Calculated properties

When Ba2SrAu (P4/mmm) is calculated with PBEsol, the room-temperature resistivity is 42.1 uOhm cm.
We ran GFN1-xTB (tight binding) on PtPb3SeTe3 (R3m) (remark: doubtful: it relaxed to a cell whose proportions differ from the given one's by over 8%; without LO-TO splitting) and found that its highest-frequency Γ mode without LO–TO splitting is 171 1/cm.
We ran MS-PBEl on calcium fluoride (CaF2) (P42/mnm) and found that its total energy relative to the CaF₂-type structure is 40.21 meV per atom.
When Sc3InS6 (R3) is calculated with GW (G0W0@HSE06), the calculated energy gap is 2.98 eV.
When delafossite copper aluminum oxide (R-3m) ((10-10) plane strained biaxially by +2%) is calculated with HISS, the calculated minimum vertical band gap is 4.671 eV.
Experiment gives CdGeP2 (I-42d) a band gap of 1.72 eV (chalcopyrite, 300 K, direct, undoped). When cadmium germanium phosphide chalcopyrite is calculated with PBE0, the calculated minimum vertical band gap is 2.339 eV.
Experiment gives unstrained NaCl (Fm-3m) an electronic permittivity of 2.2. Experiment gives unstrained NaCl (rock salt, Fm-3m) a refractive index of 1.52 (at 2000 nm). When rock-salt sodium chloride (Fm-3m) ((110) plane strained biaxially by +0.8%) is calculated with PBEsol, the lowest zone-center optical phonon frequency (negative if imaginary) is 155.6 1/cm, the mean electronic dielectric constant ε∞ is 2.559 and the n_avg (long-wavelength limit, mean over directions) is 1.600.
When ordered AlP0.8Sb0.2 (I-4) is calculated with r2SCAN, the heat of formation is -0.62 eV/atom.
When ordered Ga0.75Al0.25As0.5Sb0.5 (P3m1) is calculated with PET-OMat-S (machine-learned potential), the B0 is 52 GPa.
When ZrPt2S2Se4 (C2/m) is calculated with HSE06+D3(BJ), the heat of formation is -0.86 eV/atom.
When ordered Hf0.5Ti0.5N (R-3m) is calculated with LDA, the calculated energy gap is 0.00 eV.
We ran PET-OMAD-S (machine-learned potential) on LaAg2Al2 (I4/mmm) (at a pressure of 1.5 GPa) (remark: doubtful: it relaxed to a cell whose proportions differ from the given one's by over 8%) and found that its lowest zone-center optical phonon frequency (negative if imaginary) is 89.00 1/cm.
When In0.5Ga0.5As (alloy, F-43m) is measured, the band gap is 0.72 eV (polycrystal, 300 K, direct, n = 5e16 to 2.5e18 cm-3, photoconductivity). We ran r2SCAN on ordered In0.5Ga0.5As (Pmc21) and found that its calculated minimum vertical band gap is 0.355 eV.
When zinc titanium nitride (ZnTiN2) (I-42d) is calculated with SG4, the directional harmonic mean hole mass ⟨1/mh*⟩⁻¹ is 0.938 mₑ.
When MgHfZnGa (Pmmm) is calculated with HISS, the cell volume per atom is 17.4 A^3/atom.
When Ti5Ru (Cmmm) (+3% axial strain along [100] at fixed cross-section) is calculated with TM, the density of states N(E) averaged over approximately EF ± 0.2 eV is 1.235 states/eV per atom.
When TaRhCo (P63/mmc) is calculated with WC, the density of states N(E) averaged over approximately EF ± 0.2 eV is 0.937 states/eV per atom.
We ran PBEsol on YPdP (F-43m) and found that its cell volume per atom is 19.6 A^3/atom.
We ran r²SCAN+D3(BJ) on GaBr2I (P-1) (at a pressure of 6 GPa) and found that its lowest zone-center optical phonon frequency (negative if imaginary) is 45.92 1/cm.
We ran MACE-MPA-0 (machine-learned potential) on RhPdZnAl (P4mm) and found that its lowest zone-center optical phonon frequency (negative if imaginary) is 107.7 1/cm.
When Sr2NaLaIr (P4/mmm) (on the lattice of Sr2CaLaIr) is calculated with BLYP, the density of states N(E) averaged over approximately EF ± 0.2 eV is 0.581 states/eV per atom.
We ran DD-r²SCANH on PdSe2Br6 (P-1) (at a pressure of 4 GPa) and found that its calculated minimum vertical band gap is 1.954 eV.
When MoGeSi (P4/mmm) is calculated with r2SCAN, the density is 7.673 g/cm^3, the nearest-neighbor distance averaged over all atoms is 2.621 angstrom, the cell length a is 3.261 angstrom, the unit-cell parameter c is 8.007 angstrom and the average Mo-site bond length (10 nearest neighbors) is 2.659 angstrom.
When SnFe3Ge2 (P6/mmm) (-0.5% [11-20] uniaxial strain) is calculated with r2SCAN, the unit-cell parameter c is 4.049 angstrom, the density is 7.609 g/cm^3, the nearest-neighbor distance averaged over all atoms is 2.528 angstrom, the shortest Fe–X distance (X in the first shell) is 2.517 angstrom, the maximum distance from Fe to its first-shell neighbors is 2.595 angstrom and the strain averaged over the two transverse directions is 0.104 %.